First-principles data

r²SCAN with HSE06 band edges run on Ir contact to InAs(001) (remark: this method failed a lab check: a barrier's change between two contacts on one III–V crystal; this method failed a lab check: a barrier's change between two nitrides or other such compounds on Si or Ge) finished: barrier height ΦBn = -0.143 eV, barrier height ΦBp = 0.393 eV
r²SCAN+rVV10 with HSE06 band edges run on Ir(001)/La-terminated X1 oxyorthosilicate-type La₂SiO₅(010) interface finished: barrier height ΦBn = 3.06 eV
r²SCAN+rVV10 with HSE06 band edges run on Al(111)/rhombohedral trifluoride-type AlF₃(01−12) interface finished: barrier height ΦBn = 2.44 eV
r²SCAN+rVV10 with HSE06 band edges run on monolayer InSe on VTe2 (remark: this method failed a lab check: a barrier's change between two contacts, against spectra) finished: barrier height ΦBn = 0.781 eV, barrier height ΦBp = 1.63 eV
r²SCAN+rVV10 with HSE06 band edges run on Fm-3m NdSb(100) on Fm-3m CaO(100) (remark: this method failed a lab check: a barrier's change between two metals on one substrate; 4f levels left out) finished: barrier height ΦBn = 2.43 eV, barrier height ΦBp = 2.88 eV
r²SCAN with hybrid band edges run on amorphous La0.9Y0.1O1.09N0.27 on 4H-SiC (remark: a learned potential made the glass; this method failed a lab check: barrier for electrons) finished: Ec(La₀.₉Y₀.₁O₁.₀₉N₀.₂₇) - Ec(4H-SiC) = -0.0890 eV
r²SCAN+rVV10 with HSE06 band edges run on MgO(100) covered by Cu₃Sn(001) (remark: this method failed a lab check: a barrier's change between two metals on one substrate) finished: barrier height ΦBn = 3.83 eV, barrier height ΦBp = 2.86 eV
r²SCAN+rVV10 with HSE06 band edges run on ZnSiN₂(120) covered by TaN(10-10) [P-62m], lattice match 2 (remark: this method failed a lab check: a barrier's change between two metals on one substrate) finished: barrier height ΦBn = 1.45 eV, barrier height ΦBp = 3.43 eV
r²SCAN+rVV10 with HSE06 band edges run on MgO(100) covered by Rh₂P(100) (remark: this method failed a lab check: a barrier's change between two metals on one substrate) finished: barrier height ΦBn = 3.11 eV, barrier height ΦBp = 3.58 eV
r²SCAN+rVV10 with HSE06 band edges run on BAs(111)B covered by YGe₃(001) (remark: this method failed a lab check: a barrier's change between two metals on one substrate) finished: barrier height ΦBn = 1.57 eV, barrier height ΦBp = 0.183 eV
r²SCAN+rVV10 with HSE06 band edges run on NaBr(100) covered by Ru₅Si₃(010) (remark: this method failed a lab check: a barrier's change between two metals on one substrate) finished: barrier height ΦBn = 2.02 eV, barrier height ΦBp = 3.32 eV
r²SCAN+rVV10 with HSE06 band edges run on rhombohedral GeTe(11-20) covered by ZrC(100) (remark: this method failed a lab check: a barrier's change between two metals on one substrate) finished: barrier height ΦBn = 0.786 eV